formula  symmetry  system  theory  remark  result
tetragonal ytterbium orthovanadate  I4₁/amd  -  DFT (r2SCAN)  -  maximum spin magnetic moment on a single atom 0.932 μ_B
Y3ZnGa2  P-3m1  (10-10) surface, 4.3 Å film  DFT (LDA)  doubtful: it includes the strain energy of another functional's geometry  surface energy σ 1.3 J m-2
monoclinic SnZn₅Y₆  C2/m  point defect Ni_Zn (site 2 of 3), 1/10 substitution  DFT-PBEsol  -  density of states N(E) averaged over approximately E_F ± 0.4 eV 0.760 states/eV per atom
tetragonal VTa₂O₆  P4₂/mnm  point defect Ga_V, 1/4 substitution  DFT-PBEsol  not the ground state; doubtful: the moment doesn't fit the electron count, so bands are partly filled on this k-mesh  calculated HOMO-LUMO gap 0.000 eV
rhombohedral NbRbI₆  R3̄  -  DFT (LDA)  -  ΔE_f -1.2 eV atom⁻¹
orthorhombic SnAu₂BaS₄  C222₁  point defect Bi_Sn, 1/4 substitution  DFT (r2SCAN)  -  unit cell dimension a 6.731 Å; b 11.14 Å; c-axis lattice parameter 11.18 Å; average of the 4 shortest interatomic distances from the doping site 2.666 Å; volume change per atom 0.332 %
trigonal Zn₂Hg₂SeTe₃  P3m1  (112̄0)-oriented surface, slab thickness = 4.4 Å  WC  -  ionization energy 5.4 eV
Al₂CuAg₃  -  (110)-oriented slab, approximately 9 Å thick, indexed in the unit cell of the ordered structure  DFT-PBEsol  -  workfunction 4.5 eV
cubic Pd₇La  Fm3̄m  neutral point defect V_La, 32-atom simulation cell, Pd-rich chemical potentials  PET-OMat-S (machine-learned potential)  -  E_f 1.2 eV
Y4ZnC2Bi  P-6m2  -  MACE-MPA-0 (machine-learned potential)  -  ΔE_f -0.5 eV atom⁻¹
triclinic ordered Cd₀.₆₂₅Hg₀.₃₇₅O  P1  -  DFT (LDA)  -  CBM effective mass 2.73 mₑ
tetragonal PdFeYSi₂  I4̄m2  -  SevenNet-l3i5 (machine-learned potential)  without LO-TO splitting  top zone-centre optical mode 391 cm^-1
InAl5N6  P3m1  C substituting for N (site 2 of 6), 5.56% C  DFT-PBEsol  -  unit cell dimension a 3.186 Å; c-axis lattice parameter 15.46 Å; average of the 4 shortest interatomic distances from the doping site 1.955 Å; volume change per atom 0.744 %
Sr2CaAl7  P-4m2  -  DFT (r2SCAN)  -  unit cell dimension a 4.549 Å; c-axis lattice parameter 11.88 Å; ρ 2.730 g/cc; mean nearest-neighbor separation 2.865 Å; mean bond length at the Ca site for 8-fold coordination 3.065 Å
rhombohedral thallium tin trichloride  R3̄  -  RS-DDH  -  calculated largest energy gap near the Fermi level 4.817 eV; calculated HOMO-LUMO gap 4.817 eV
tetragonal Ni₅MnP  P4/mmm  neutral point defect Niᵢ, 28-atom supercell, referenced to the pure elements  DFT-PBEsol  -  E_f 0.9 eV
monoclinic Cd₃Mg₂S₂Se₃  Cm  (010)-oriented surface, slab thickness = 8.4 Å  DFT-PBEsol  -  conduction band minimum below the vacuum level 4.0 eV
orthorhombic CrTi₂CN₂  Immm  (001)-oriented surface, slab thickness = 13.3 Å  HISS  -  magnetic moment per atom 0.5 μB per atom
In3SbS6  P21/m  (010) surface, 3.8 Å film  DFT (LDA)  -  calculated direct gap E_g,dir 1.671 eV
triclinic ordered SrTe₀.₇₅Se₁.₂₅  P1  -  DFT-PBEsol  -  mean atomic volume 31 Å³ per atom
monoclinic CaSr₂I₆  C2/m  two-dimensional structure, 1-layer slab  HSE06+D3  -  mean nearest-neighbor separation 3.217 Å; out-of-plane distance between the outermost atoms 3.643 Å; unit cell dimension a 4.692 Å; b 24.45 Å
enargite-type Cu₃SbS₄  -  point defect In_Sb, 1/4 substitution  DFT-PBEsol  -  density of states N(E) averaged over approximately E_F ± 0.4 eV 0.383 states/eV per atom
cubic VCsCl₆  F4̄3m  (110)-oriented surface, slab thickness = 14.2 Å  BEEF-vdW  -  calculated band gap 0.9 eV
orthorhombic ordered Ge₀.₇₅Si₀.₂₅  Pmm2  -  DFT-PBEsol  -  calculated band gap 0.0 eV